When monoclinic PdCu₄Zn [C2/m] is calculated with r2SCAN, the V_zz(Pd) is 1.86 ×10²¹ V/m², the asymmetry parameter η of the Pd EFG tensor is 0.23, the magnitude of the Pd quadrupole coupling constant is 29.7 MHz, the highest NQR transition frequency for Pd is 8.82 MHz, the V_zz(Zn) is -2.36 ×10²¹ V/m² and the asymmetry parameter η of the Zn EFG tensor is 0.43.

When hexagonal YbFeOSe [P6₃mc] is calculated with r2SCAN shifted to the HSE06 gap, the calculated optical absorption onset relative to E_g is 0.03 eV, the photon energy at which the direct absorption coefficient reaches 10 μm⁻¹ is 1.55 eV, the α_direct at λ = 589 nm is 63 per μm and the theoretical maximum power conversion efficiency of a 0.5 μm thick solar cell from direct absorption is 31.0 %.

We ran r2SCAN on orthorhombic Ti₅Co₆Pd [Cmmm] (remark: metallic, and in good metals electrons carry most of the heat) and found that its bulk-to-shear modulus ratio is 2.13, its speed of longitudinal sound waves is 6.08 km/s, its sound velocity v_T (shear mode) is 3.27 km/s, its average elastic wave velocity v_m is 3.65 km/s, its Debye temperature is 460 K and its minimum lattice contribution to the thermal conductivity is 1.3 W/(m·K).

We ran r2SCAN on monoclinic Mg₂Pd₃Ga₂ [C2/m] and found that its V/N is 15.7 Å³ per atom.

We ran r2SCAN with spin–orbit coupling on hexagonal K₅CuAs₂ [P6₃/mmc] and found that its spin-splitting energy ΔE (VB) is 0.00 meV, its valence-band spin-splitting coefficient α is 0.00 eV Å, its spin splitting of the conduction band is 0.00 meV and its conduction-band spin-splitting coefficient α is 0.00 eV Å.

We ran r2SCAN on tetragonal Mg₃PdCu₂ [P4/mmm] and found that its hyperbolic bandwidth is 0.00 eV and its average interband ε₂ between 800 and 2500 nm is 27.

We ran r2SCAN+rVV10 on trigonal Nb₃SI₆Br [P3m1] and found that its E_above_hull is 18 meV atom⁻¹, its cohesion energy is 3.87 eV atom⁻¹, its density is 5.75 g/cm3 and its formation energy per atom including spin-orbit coupling is -0.805 eV atom⁻¹.

When cubic Rb₂LiPBr₆ [Fm3̄m] is calculated with HSE06, the calculated energy gap is 2.58 eV.